At the r2SCAN level, Ga₄Al₃InAs₆Sb₂ in #8 shows a harmonic mean of the directional hole effective masses of 0.156 mₑ and a mixing energy relative to Ga₂Al₂As₃Sb and Ga₂In₂As₃Sb in the Cmm2 structure of 6.166 meV atom⁻¹. According to WC, Cs₂ZrCl₄Br₂ in #12 (remark: doubtful) has a harmonic mean of the directional hole effective masses of 3.235 mₑ.